First-principles data

Ga3BP4 (P-4m2) / GFN1-xTB (tight binding) (remark: without LO-TO splitting) / highest Γ-point phonon frequency 574 1/cm
In4Ga3AlSb8 (P-4m2) / PBEsol (remark: without LO-TO splitting) / highest Γ-point phonon frequency 310 1/cm
Heusler VFe2Si, 7.5 GPa / PBEsol (remark: without LO-TO splitting) / highest Γ-point phonon frequency 379 1/cm
TaPd (P4/nmm) / HSE06 (remark: without LO-TO splitting) / highest Γ-point phonon frequency 204 1/cm